We ran HISS on MnFe2Ni(11-20) (space group R-3m) (film 4.9 angstroms in thickness) and found that its DOS near EF (about ±0.2 eV) is 0.169 states/eV per atom, its spin polarisation in the vicinity of the Fermi level is 20.52 % and its largest on-site spin moment is 4.047 μ_B.
When MnRh5Cu2 (space group I4/mmm) is calculated with PET-OMat-S (machine-learned potential), the elastic modulus C44 is 134.3 GPa, the ν (Hill average) is 0.274, the longitudinal sound velocity vl (polycrystalline) is 5.217 km/s, the transverse wave speed cT in a polycrystalline solid is 2.913 km/s and the Debye temperature ΘD from the average sound velocity is 406.9 K.